Task: estimate the r2SCAN result for BeO [I4/m] (+1.5% biaxial strain in the (001) plane).
Answer: lowest zone-centre optic mode frequency (negative when imaginary) 255.4 1/cm, average κL at room temperature 83.48 W/(m K), κL (⊥ c, 300 K) 70.79 W/(m K), lattice thermal conductivity κL along c at room temperature 108.9 W/(m K) and average κL at room temperature (isotopically pure) 83.71 W/(m K)
In experiments on unstrained BeO (P63mc), the thermal conductivity is 2.5 W/(cm K), or 250 W/(m K) (approximate). In experiments on unstrained BeO (alpha, P63mc), the thermal conductivity is 2.72 W/(cm K), or 272 W/(m K) (300 K). In experiments on unstrained BeO (bromellite, P63mc), the thermal conductivity is 370 W/(m K) (in the basal plane).

Task: estimate the PBEsol+D3(BJ) result for orthorhombic Zn2MgGe3 [Cmmm].
Answer: formation energy from the elements 0.04 eV/atom

Q: What does PBEsol give for trigonal ZrMg2N2 [P-3m1]?
A: The lowest zone-centre optic mode frequency (negative when imaginary) is 171.6 1/cm, the ab-plane electron-phonon resistivity at room temperature is 13.14 μΩ-cm, the ρc (phonon-limited, 300 K) is 74.68 μΩ-cm, the e-ph coupling constant is 0.348 and the mean free path of electrons at room temperature is 13.09 nm.

Task: estimate the SOGGA result for tetragonal Pt2MoW [P4/mmm] (remark: without LO-TO splitting).
Answer: highest phonon wavenumber at q = 0 (without LO–TO splitting) 228 1/cm

Task: estimate the PBEsol result for Cr2Ta2C3 [C2/m] (remark: without LO-TO splitting).
Answer: highest phonon wavenumber at q = 0 (without LO–TO splitting) 780 1/cm

Q: What does MACE-MPA-0 (machine-learned potential) give for orthorhombic TiHf3Zr2O2 [Imm2]?
A: The average volume per atom is 16.8 Å³/atom.

Q: What does GFN1-xTB (tight binding) give for orthorhombic GeSi2 [Imma] (-3% biaxial strain in the (001) plane)?
A: The E_strain is 17.19 meV atom⁻¹ and the average in-plane stress (tensile positive) is -4.167 GPa.

Task: estimate the HSE06 result for rhombohedral SnBaK2I6 [R3].
Answer: calculated electronic band gap 3.62 eV

Task: estimate the MACE-MPA-0 (machine-learned potential) result for RbKCu2O2 [Amm2].
Answer: average volume per atom 23.3 Å³/atom

Task: estimate the PET-OMAD-S (machine-learned potential) result for Sn4P5N3 [R3].
Answer: average volume per atom 16.9 Å³/atom

Task: estimate the PET-OMat-S (machine-learned potential) result for hexagonal Nb3AsP2 [P-6m2].
Answer: isotropic shear modulus μ (Hill approximation) 110.0 GPa, Young's modulus E in the Hill approximation 273.1 GPa, elastic stiffness c11 254.9 GPa, elastic stiffness c12 112.8 GPa, elastic stiffness c13 122.2 GPa and elastic stiffness c33 399.6 GPa

Q: What does HISS give for tetragonal Zn3TeN4 [I-42m]?
A: The Debye characteristic temperature from elastic data is 511.6 K.